DFT results

[r2SCAN with HSE06 band edges] MgNb2O6 (space group Pbcn), N on O's site, site 8d at 0.24 0.38 0.42 (remark: further charges may be stable): emission width at 300 K (electron capture at charge 0) = 0.68 eV
[r2SCAN+rVV10] BaHfTe3 (space group Pnma), (001) surface, ending in Te over Ba: surface energy = 0.54 J/m2
[r2SCAN+rVV10] Y2MgSe4 (space group Fd-3m), (110) surface, ending in half a plane of YSe2 over YMgSe2, from the bulk band edges: ionization energy = 6.21 eV
[r2SCAN+rVV10] Ba₂ZnS₃(101) slab (space group Pnma), terminated by half a layer of Zn over 2 S, from the bulk band edges: ionization energy = 5.42 eV
[hybrid DFT (HSE06)] wurtzite zinc(II) oxide, diffusion of interstitial bromine, q=-1 (remark: this method missed its lab check): migration barrier (in all three dimensions) = 0.93 eV
[DD-RSH-CAM] SrY₂Si₃O₁₀ (space group P1̄), nitrogen at the oxygen position, atomic position 2i: 0.24, 0.89, 0.49: transition level above valence band (0/-1) = 4.25 eV, transition level below conduction band (0/-1) = 4.60 eV
[hybrid DFT (HSE06)] A-lanthana, oxygen–lanthanum divacancy (remark: the host may rearrange around v_La–v_O(+1); the host may rearrange around v_La–v_O(0)): metastable transition level above valence band (+1/0) = 1.93 eV, metastable transition level below conduction band (+1/0) = 3.38 eV
[CCSD(T) embedded in RPA+] ordered ferroelectric HZO, diffusion of interstitial carbon, q=+4 (remark: this method missed its lab check): migration barrier (along [1 0 0]) = 0.93 eV
[DFT (r2SCAN)] YTiGe(103) slab (space group I4/mmm), terminated by half a layer of Ti over Ge: tensile surface stress averaged over directions = 0.7 N/m
[hybrid DFT (HSE06)] β-gallium(III) oxide (space group C2/m), defect pair of lithium at an interstitial site and lithium at the gallium position (remark: the host may rearrange around Li_Ga–Li_i(+2)): binding energy (positive if they attract) (Fermi level at the host's own trapped hole's level) = 0.42 eV
[r2SCAN with HSE06 band edges] Zn4B6O13 (space group I-43m), interstitial Zn (remark: further charges may be stable): zero phonon line (hole capture at charge +1) = 3.16 eV, relaxation energy (hole capture at charge +1) = 1.20 eV, mean phonon energy (hole capture at charge +1) = 59 meV, lower bound on the Huang Rhys factor (hole capture at charge +1) = 20.4, classical barrier to nonradiative capture (hole capture at charge +1) = 0.81 eV, emission peak if radiative (hole capture at charge +1) = 1.96 eV
[DFT (r2SCAN)] (Co₀.₂₅Ni₀.₇₅)₂MnGa (space group Fm3̄m), disordered solid solution: mixing energy = -38.4 meV/atom, interaction parameter = -0.409 eV per shared site, net spin moment = 1.30 μB/atom, density = 8.39 g/cm³, volume above Vegard's law = 1.0 %
[DFT (r2SCAN)] B2 ruthenium monosilicide, Pt at infinite dilution (remark: it replaces Ru): heat of solution at saturation = 1.54 eV, change of volume = 4.3 Å³ per solute atom
[r2SCAN with HSE06 band edges] Zr3O3N2 (space group Cm), interstitial Zr, in the growth that favours it most (remark: further charges may be stable): formation energy with Fermi level at valence band top (charge +4) = -6.70 eV, formation energy with Fermi level at valence band top (charge +3) = -4.38 eV, formation energy with Fermi level at valence band top (charge +2) = -1.79 eV
[DFT (r2SCAN)] Ba7Ge6 (space group Pnma), (010) surface, ending in BaGe2 over Ba and, on the other side, ending in Ba over Ba and Ge: mean surface energy = 0.63 J/m², mean tensile surface stress averaged over directions = 0.5 N/m
[r2SCAN with HSE06 band edges] LaSb₅O₁₂ (space group R3̄m), nitrogen at the oxygen position, Wyckoff site 18h, x = 0.13, y = 0.87, z = 0.72: unpaired electrons (charge +3) = 0.00, unpaired electrons (charge +1) = 0.00, unpaired electrons (charge 0) = 1, unpaired electrons (charge -1) = 0.00
[hybrid DFT (HSE06)] rutile titania (space group P4₂/mnm), lanthanum–vacancy pair moving on the titanium sublattice, q=-5 (remark: The guest and the vacancy have formal charges of one sign, so they may repel, and be kept together only by the definition): migration barrier (in all three dimensions) = 1.94 eV
[DFT (r2SCAN)] VMo2O6 (space group P42/mnm): formation energy = -2.27 eV/atom
[DFT (r2SCAN)] TlPrMo₂O₈(100) slab (space group P4/nnc), terminated by 2 O over 2 O and TlPrMo₂ (remark: 4f levels left out): tensile surface stress averaged over directions = 1.1 N/m
[r2SCAN+U] NiSb2F8 (space group C2/c), (110) surface, ending in 2 F over Sb: filled surface states above valence top = 0.10 eV, tensile surface stress averaged over directions = -0.1 N/m
[r2SCAN with HSE06 band edges] lutetium niobate (LuNbO₄) (space group P2/c), magnesium at the lutetium position: unpaired electrons (charge +3) = 0.00, unpaired electrons (charge 0) = 1, unpaired electrons (charge -1) = 0.00
[hybrid DFT (HSE06)] bixbyite In2O3 (space group Ia-3), Hf on In's site next to Hf on In's site: net spin moment (charge +2) = 0 μB
[r2SCAN+rVV10 with HSE06 band edges] Hg₃CdS₄ (space group I4̄2m), lithium at the cadmium position, growth conditions giving the lowest defect formation energy: formation energy with Fermi level at valence band top (charge +1) = 0.52 eV, formation energy with Fermi level at valence band top (charge -1) = 0.89 eV
[DFT (r2SCAN)] diamond cubic silicon (space group Fd3̄m), single vacancy: transition level above valence band (+2/+1) = -0.12 eV, transition level above valence band (+1/0) = 0.06 eV, transition level above valence band (0/-1) = 0.46 eV
[hybrid DFT (HSE06)] rock-salt magnesia, defect pair of fluorine at the oxygen position and boron at the magnesium position (remark: B_Mg–F_O can rearrange into a lower defect): transition level above valence band (+2/+1) = 5.20 eV, transition level below conduction band (+2/+1) = 1.34 eV, transition level above valence band (+1/0) = 5.53 eV, transition level below conduction band (+1/0) = 1.01 eV, transition level above valence band (0/-1) = 6.18 eV, transition level below conduction band (0/-1) = 0.36 eV
[DFT (r2SCAN)] LT-zirconium molybdate(110) slab, terminated by O over O, O and Mo: filled surface states above valence top = 1.02 eV, tensile surface stress averaged over directions = 0.5 N/m
[r2SCAN with HSE06 band edges] CdPtGeO5 (space group C2/c), F on O's site, site 4e at 0 0.09 0.25, in equilibrium with the phases into which the crystal would decompose: formation energy with Fermi level at valence band top (charge +1) = 0.40 eV, formation energy with Fermi level at valence band top (charge 0) = 2.15 eV, formation energy with Fermi level at valence band top (charge -1) = 3.98 eV
[DFT (r2SCAN)] Rb₃Er(PO₄)₂(101̄0) slab (space group P3̄m1), terminated by Rb (out of RbPO) over O, PO (out of RbPO) and 2 O: filled surface states above valence top = 0.66 eV, tensile surface stress averaged over directions = 0.9 N/m
[DFT (r2SCAN)] Mn₃As(010) slab (space group Cmcm), terminated by Mn over As: work function = 3.57 eV
[r2SCAN with HSE06 band edges] Mg₂Te₂O₇ (space group Cm), oxygen vacancy defect, 4b (0.39, 0.19, 0.68), μi set by the competing phases the host would decompose into (remark: further charges may be stable; From another starting structure this defect rearranged the whole cell, so a lower form exists, its energies are upper limits, and its levels may be wrong): formation energy with Fermi level at valence band top (charge +2) = -2.82 eV, formation energy with Fermi level at valence band top (charge +1) = -0.58 eV, formation energy with Fermi level at valence band top (charge 0) = 0.84 eV
[DFT (r2SCAN)] Ti₂NiP₅(101) slab (space group Pnma), terminated by Ni over 2 P: work function = 4.58 eV
[r2SCAN with HSE06 band edges] Mg₃ZnO₄ (space group Cmmm), aluminum at the magnesium position, Wyckoff site 2a, (x, y, z) = (0, 0, 0), atomic chemical potentials minimizing the defect formation energy: formation energy with Fermi level at valence band top (charge +1) = -2.75 eV, formation energy with Fermi level at valence band top (charge 0) = 2.51 eV